DFT results

r2SCAN predicts that an Ag-on-N substitution in cubic zirconium mononitride (Fm-3m) (rich limits from the elemental reference phases or the onset of spontaneous vacancy formation, neglecting secondary compound phases) (remark: not checked against measurements) has a solution energy (Zr-rich, Ag from bulk Ag) of 4.89 eV and a solution energy (N-rich, Ag from bulk Ag) of 7.10 eV.
r2SCAN gives Si (No. 227) (under a constant hydrostatic pressure of 8 GPa, in shear on (111) along [11-2], other stresses relaxed, stress and strain counted from the hydrostatic state) (remark: on a coarse k-mesh that may miss the band edges) a band gap (at r2SCAN's highest stress) of 0.00 eV.
harmonic transition-state theory on RPBE//rev-vdW-DF2 gives the surface reaction cyclo[C(CHCH3)CCHCHCH]* → cyclo[C(CCH3)CCHCHCH]* + H* over the Si-terminated (111) plane of NiSi2 a log10 of the forward rate constant in s⁻¹ (200 °C) of 2.1, a log10 of the forward rate constant in s⁻¹ (300 °C) of 4.0, a log10 of the forward rate constant in s⁻¹ (400 °C) of 5.4 and a log10 of the backward rate constant in s⁻¹ (300 °C, per site at unit coverages) of 5.7.
optB88-vdW//r²SCAN+rVV10 predicts that the reaction [C5H7O2]* + Ru(EtCp)2 → EtCp* + [C5H7O2]Ru(EtCp)* (Ru(EtCp)2 = bis(ethylcyclopentadienyl)ruthenium) at a full inhibitor layer of acetylacetone (enol) (bound by Hacac → C5H7O2* + ½ H2; 3.4 per nm²) on clean TiN(100) surface (1.78 nm² cell) (remark: not checked against measurements; a structure isn't fully relaxed; a surface atom is drawn up, over an unknown barrier; from a constrained structure, not a true saddle; its electronic state is in doubt) has a transition-state energy (relative to the separated reactants) of 7.06 eV and an activation barrier (from the adsorbed state) of 7.84 eV.
r2SCAN predicts that a Nb_Si center in niobium silicide NbSi2 (No. 180) has a relaxation volume (243-site supercell) of 8.6 Å³, a distance from the defect atom to the nearest Si atom of 2.66 Å, a displacement of the Nb defect atom from the center of its site of 0.12 Å and a Bader charge of the Nb defect atom of 0.70 e.
HSE06 on r²SCAN+rVV10 geometries gives rock salt GaN with Ge on 12.5% of the cation sites and compensating vacancies on 4.17% of the cation sites (stress-free, one quasi-random Ga40Ge6N48 cell) (remark: the same calculation in r2SCAN+rVV10 missed its lab check) an energy relative to the wurtzite phase of 834.2 meV per formula unit.
DLPNO-CCSD(T)/CBS//B3LYP-D4 plus ωB97M-V/SMD solvation predicts that aqueous-phase Si–C scission by HF in the Si(OH)3-CH2SiH3 cluster model of SiC or SiCO (no further explicit waters, etchant at 1 mol/L, an alternative to the lowest path found, direct path with no adduct) (remark: this method missed its lab check) has a Gibbs energy barrier at 25 °C (largest rise from the reactants or any minimum reached first) of 172.7 kJ/mol.
r²SCAN+rVV10 predicts that pseudomorphic Nb on Ag(111) has a lower principal misfit strain (positive if stretched) (against its own bcc (110)) of -12.5 %, a higher principal misfit strain (positive if stretched) (against its own bcc (110)) of 7.2 % and a biaxial misfit strain (positive if stretched) (against fcc (111) at the same volume per atom) of -1.8 %.